Ca2Pt4GaSi3 [P-4m2], neutral Pt-on-Si antisite (5-fold site), 40-atom cell by r2SCAN+SOC → density of states within about 0.4 eV of the Fermi level 0.459 states/eV per atom
LaPtSn2 [P21/m], Bi substituting for Sn (site 1 of 3), 1 in 16 by HSE06 → density of states within about 0.4 eV of the Fermi level 0.282 states/eV per atom
ZrTi₄VN₆ [P1], neutral N-site vacancy (next to 3 Ti, 2 V and 1 Zr), 36-atom host supercell by r2SCAN+D3(BJ)-ATM → density of states within about 0.4 eV of the Fermi level 0.438 states/eV per atom
La₂InSi₂ [P4/mbm], Ge-on-Si substitution, 1 in every 12 substituted by PBEsol → density of states within about 0.4 eV of the Fermi level 0.468 states/eV per atom
TiNi₂Te₃ [P2₁/m], Zr-on-Ti substitution, 1 in every 4 substituted by rev-vdW-DF2 → density of states within about 0.4 eV of the Fermi level 0.804 states/eV per atom
MgNbPt₂ [P4/mmm], neutral H at an interstitial site, 32-atom host supercell by LDA → density of states within about 0.4 eV of the Fermi level 0.426 states/eV per atom
Ba₂Sr₃Ga₅Sn [P6̄m2], As-on-Sn substitution, 1 in every 4 substituted by HSE06 (remark: doubtful) → density of states within about 0.4 eV of the Fermi level 0.218 states/eV per atom
HfTaSe₂Te₂ [P1̄], neutral antisite Se on the Te sublattice (next to 1 Hf and 2 Ta), 24-atom host supercell by r2SCAN → density of states within about 0.4 eV of the Fermi level 0.435 states/eV per atom
NbW₃S₄Te₄ [Pm], Se-on-S substitution (site 2 of 4), 1 in every 8 substituted by optB88-vdW → density of states within about 0.4 eV of the Fermi level 0.386 states/eV per atom
BaAg₂Bi₂ [Cmme] by r2SCAN → density of states within about 0.4 eV of the Fermi level 0.301 states/eV per atom
Y₃GaN [Pm3̄m], neutral Y-site vacancy, 40-atom host supercell by LDA → density of states within about 0.4 eV of the Fermi level 0.390 states/eV per atom
U₃Fe₂NiAl₃ [P6̄2m], Zn-on-Al substitution, 1 in every 9 substituted by PBEsol (remark: doubtful) → density of states within about 0.4 eV of the Fermi level 1.636 states/eV per atom, spin polarisation near the Fermi level 39.72 %, net spin moment of the cell 8.985 μB, largest spin moment on one atom 1.169 μB
FeCu4S4 [I-42m], Co substituting for Fe, 1 in 4 by PBEsol → density of states within about 0.4 eV of the Fermi level 0.502 states/eV per atom, spin polarisation near the Fermi level 11.07 %, net spin moment of the cell 15.08 μB, largest spin moment on one atom 2.913 μB
MoPt₂Si₃ [Pmc2₁], Ag-on-Pt substitution (10-fold site), 1 in every 8 substituted by LDA → density of states within about 0.4 eV of the Fermi level 0.257 states/eV per atom
Co₇PdNi₂ [P3m1], Au-on-Ni substitution (site 1 of 2), dopant: Au, 12.5% by PBEsol → density of states within about 0.4 eV of the Fermi level 0.972 states/eV per atom, spin polarisation near the Fermi level -61.77 %, net spin moment of the cell 52.92 μB, largest spin moment on one atom 1.778 μB
CoPt₃Ni₂Al₅Cd [P1], distant dopant pair by HSE06 (remark: not the ground state) → density of states within about 0.4 eV of the Fermi level 0.226 states/eV per atom, spin polarisation near the Fermi level 1.88 %, net spin moment of the cell 4.002 μB, largest spin moment on one atom 1.783 μB
WMo₅N₃ [P3m1], neutral N-site vacancy (site 3 of 3), 36-atom host supercell by HSE06 → density of states within about 0.4 eV of the Fermi level 0.458 states/eV per atom
CaYSc2Se4 [P2/m] by HSE06 → density of states within about 0.4 eV of the Fermi level 0.423 states/eV per atom
Ba₂MgPd₄Sb₃ [P4̄m2], neutral antisite Sb on the Pd sublattice (site 1 of 3), 40-atom host supercell by r2SCAN+SOC → density of states within about 0.4 eV of the Fermi level 0.409 states/eV per atom
Zr₄NiGe [I422], neutral C at an interstitial site, 24-atom host supercell by r2SCAN → density of states within about 0.4 eV of the Fermi level 0.951 states/eV per atom
MnCo2Bi3S6 [C2/m] by r2SCAN → density of states within about 0.4 eV of the Fermi level 0.323 states/eV per atom, spin polarisation near the Fermi level 46.75 %, largest spin moment on one atom 3.761 μB
ScAgSn [P63mc], In substituting for Sn, 1 in 12 by PBEsol → density of states within about 0.4 eV of the Fermi level 0.308 states/eV per atom
Pt₂Pd₉Ag [P4/mmm], neutral Pt-site vacancy, 24-atom host supercell by HISS → density of states within about 0.4 eV of the Fermi level 0.934 states/eV per atom
Fe₅Co₃B₄ [Cm] by r2SCAN → density of states within about 0.4 eV of the Fermi level 0.520 states/eV per atom, spin polarisation near the Fermi level -52.32 %, largest spin moment on one atom 2.666 μB